1. reaction Al(N(CH3)2)(Cp)* → Al(Cp)* + N(CH3)2* on Al/Cu-terminated θ-CuAl2(101): rev-vdW-DF2 Al-N distance in the transition state (breaking bond) 3.11 Å, magnitude of the transition state's imaginary frequency (rigid slab) 110 cm-1, net Bader charge on the adsorbate in the transition state -0.06 e, zero-point correction to the forward barrier -0.02 eV